Within r2SCAN+rVV10//rev-vdW-DF2, the surface reaction CH3C(O)O* + O* ⟶ CH2C(O)O* + OH* on the Ru(10-15) slab (remark: not checked against measurements) is found to have a reaction energy E_rxn, non-interacting separate adsorbates of 0.49 eV. Within r2SCAN+rVV10//rev-vdW-DF2, the step from cyclo[C(CHCH2)CHCH(O)CHCHCH]* and O* (initial state) to cyclo[C(CCH2)CHCH(O)CHCHCH]* and OH* (final state) on the Mo(111) facet (remark: not checked against measurements) is found to have a reaction energy E_rxn, non-interacting separate adsorbates of 0.74 eV.